Simulation summary

Task: estimate the r2SCAN-D4/SMD//B3LYP-D4 result for the aqueous cleavage of the Si-H bond of Si(OH)-H on an edge of a ten-atom cage cut from silicon and capped with H, as on a (100) face (a cluster model of silicon) by F⁻ (3 added explicit waters, c(etchant) = 1 mol/L, along the associative path) (remark: this method missed its lab check).
Answer: largest free energy barrier at 25 °C measured from the reactants or any preceding minimum 66.7 kJ/mol and log10 of the per-bond transition state theory rate in s⁻¹ at 25 °C in 1 M etchant 1.1

Q: What does B3LYP-D4/C-PCM with no outer waters give for [HfBr(OH)₃(H₂O)₂] in water (distorted octahedral, S = 0)?
A: The Hf–Br bond length is 2.750 Å, the d_min(Hf–OH) is 1.992 Å, the maximum Hf–OH bond distance is 2.000 Å and the hafnium–water bond length is 2.327 Å.

Q: What does DFT (r2SCAN) give for Rh_Hf in monoclinic ordered Hf₀.₅Zr₀.₅O₂ (Pc) (polar orthorhombic phase, Hf and Zr in alternate (001) planes, charge -3, atom: Zr with 7 O at 2.07 to 2.32 Å and 1 Rh at 2.74 Å, 2.7 Å from the defect)?
A: The ground-state Bader charge of Zr is 2.58 e and the defect-induced change in the Bader charge on zirconium is -0.09 e.

Q: What does HSE06 on r2SCAN+rVV10 geometries give for an isolated slab with 2 metal-atom layers built from bulk ferroelectric Pca21 ZrO₂ in the (010) orientation (polar axis: c, adsorbed H₂O: 2 per face, cell area: 27 Å²) (remark: the same calculation in r2SCAN+rVV10 missed its lab check)?
A: The surface energy σ (mean of both faces, relative to the crystal and free H2O at 0 K) is -0.02 J m-2.

Task: estimate the optB88-vdW//PBE0-D3(BJ) result for the gas-phase reaction Al(dmap)Cl2 → Al(CH3)Cl2 + CH3N(CH3)CH2CHO (dmap: 1-dimethylamino-2-propoxide) (remark: not checked against measurements).
Answer: 298 K enthalpy of reaction 282.1 kJ/mol

Q: What does ωB97M-V//ωB97X-D3(BJ) give for the gas-phase reaction e + PtBr(CO) → Pt(CO) + Br⁺ + 2e (remark: not checked against measurements)?
A: The thermodynamic threshold (T = 0 K) is 14.45 eV.

Q: What does LAK on r2SCAN geometries give for an O atom (bonded to 4 In; 2.75 Å from the defect) at interstitial H (charge -1; as a hydroxyl; nearest metals Ga at 2.5 Å, In at 2.6 Å, In at 2.8 Å, In at 2.9 Å and In at 3.0 Å) in amorphous In-Ga oxide (In:Ga = 1:1) (remark: such values missed their lab check; a learned potential made the glass; metals trap two of the electrons, and in HSE06 such forms are almost never as stable as charge +1; includes a lasting rearrangement of the glass)?
A: The electric quadrupole coupling constant C_Q of the O-17 nucleus is -1.60 MHz.

Task: estimate the hybrid DFT (HSE06) result for Ag on Ta's site in B-Ta2O5 (C2/c).
Answer: no-phonon line energy for electron trapping by the defect in charge state -2 2.83 eV, E_rel (e⁻ capture at q = -2) 0.98 eV, average phonon energy ⟨ħω⟩ for electron trapping at a defect of charge -2 77 meV, S (Huang–Rhys, lower bound) for e⁻ capture at q = -2 12.7, classical barrier height Eb for radiationless electron capture at defect charge -2 0.87 eV and photoluminescence peak energy for radiative recombination of a conduction-band electron with the defect in charge state -2 1.85 eV

Task: estimate the B3LYP-D4/C-PCM result for the fourth transition state in the aqueous cleavage of the Y-O bond of YCl2(H2O)-OY(OH)2(H2O) (a cluster model of Y2O3) by HF2⁻ (3 further explicit waters, etchant at 1 mol/L, a path on which the metal first binds the new group; at this point: Y-O breaks).
Answer: Y–O_LG distance (LG: leaving group) 3.289 Å and modulus of the imaginary frequency ωi 96 cm⁻¹

Q: What does LC-ωPBE-D3(BJ)/SMD//B3LYP-D4 with no outer waters give for the aqueous equilibrium [In(H2O)6]³⁺ + NH3 ⇌ [In(NH3)(H2O)5]³⁺ + H2O (remark: the same calculation in ωB97M-V/SMD missed its lab check; the method's mean absolute error on like measurements is 8.8 log units)?
A: The binding constant expressed as log10 K at 25 °C is 9.6.

Q: What does ωB97M(2)//PBE0-D3(BJ) give for the gas-phase reaction SnF4(AsH3) → SnF4 + AsH3 (remark: not checked against measurements)?
A: The DH_298 (bond dissociation enthalpy) is 40.8 kJ/mol.

Task: estimate the ωB97M-V//r2SCAN+rVV10 result for the reaction H* + H* → H2(g) (recombinative desorption) at two neighbouring top atoms (C-H and C-H) on H-covered 4H-SiC(000-1) (cell cross-section 0.98 nm² parallel to the surface) (remark: r2SCAN+rVV10 missed its lab check on barriers; a spin crossing wasn't calculated).
Answer: activation energy 5.13 eV